{"formula": "Cs2Pb2BrCl5", "sg": "No. 139", "xc": "PET-MAD-S 1.6+D3(BJ) (machine-learned potential)", "bulk modulus [GPa]": 25}
{"formula": "Ti2Nb2CoRu3", "sg": "Fmmm", "xc": "MACE-MPA-0 (machine-learned potential)", "bulk modulus [GPa]": 203}
{"formula": "intermetallic MnFeCo2", "sg": "No. 99", "xc": "SevenNet-0 (machine-learned potential)", "bulk modulus [GPa]": 385}
{"formula": "Ca2WSeO8", "sg": "No. 82", "xc": "PET-OMAD-S (machine-learned potential)", "bulk modulus [GPa]": 85}
{"formula": "Zn6Se2STe3", "sg": "No. 157", "xc": "PET-MAD-S 1.6 (machine-learned potential)", "bulk modulus [GPa]": 55}
{"formula": "Ge3Si3N8", "sg": "Cc", "xc": "SevenNet-0+D3(BJ) (machine-learned potential)", "bulk modulus [GPa]": 188}
{"formula": "Ga2Al2As3P", "sg": "Fmm2", "xc": "PET-OMat-S (machine-learned potential)", "bulk modulus [GPa]": 67}
{"formula": "HgZnSeTe", "sg": "No. 156", "xc": "DFT (LDA)", "bulk modulus [GPa]": 54}
{"formula": "HfZrN2", "sg": "I41/amd", "xc": "PET-OMAD-S (machine-learned potential)", "bulk modulus [GPa]": 255}
{"formula": "intermetallic CoPtNi", "sg": "No. 10", "xc": "PET-OMat-S (machine-learned potential)", "bulk modulus [GPa]": 197}
{"formula": "TiSi3C4", "sg": "No. 156", "xc": "PET-OMAD-S (machine-learned potential)", "bulk modulus [GPa]": 195}
{"formula": "Si5C2Ge2Sn", "sg": "R3m", "xc": "DFT (LDA)", "bulk modulus [GPa]": 93}
{"formula": "ordered Al0.75In0.25P", "sg": "No. 215", "xc": "CHGNet 0.3.0 (machine-learned potential)", "bulk modulus [GPa]": 68}
{"formula": "CdHgSTe", "sg": "No. 160", "xc": "Stillinger-Weber (force field)", "bulk modulus [GPa]": 51}
{"formula": "intermetallic Co2PdNi", "sg": "No. 47", "xc": "SevenNet-0 (machine-learned potential)", "bulk modulus [GPa]": 208}
{"formula": "CsK2Cl3", "sg": "C2/m", "xc": "DFT (LDA)", "bulk modulus [GPa]": 26}
{"formula": "cadmium magnesium selenide (CdMg5Se6)", "sg": "No. 156", "xc": "DFT (LDA)", "bulk modulus [GPa]": 52}
{"formula": "barium iron tantalum oxide (Ba2FeTaO6)", "sg": "No. 123", "xc": "SevenNet-0 (machine-learned potential)", "bulk modulus [GPa]": 140}
{"formula": "manganese cobalt iron oxide (MnCoFe4O8)", "sg": "No. 216", "xc": "MACE-MPA-0 (machine-learned potential)", "bulk modulus [GPa]": 152}
{"formula": "K4PtPd", "sg": "R-3m", "xc": "DFT-PBEsol", "bulk modulus [GPa]": 14}
{"formula": "Cd3Zn2Se4Te", "sg": "No. 8", "xc": "Stillinger-Weber (force field)", "bulk modulus [GPa]": 58}
{"formula": "cadmium mercury zinc telluride (CdHgZnTe3)", "sg": "No. 1", "xc": "PET-MAD-S 1.6 (machine-learned potential)", "bulk modulus [GPa]": 41}
{"formula": "Nb6PtAu", "sg": "Pm-3", "xc": "r2SCAN+rVV10", "bulk modulus [GPa]": 212}
{"formula": "BaSrCoNiO5", "sg": "No. 47", "xc": "SevenNet-0 (machine-learned potential)", "bulk modulus [GPa]": 106}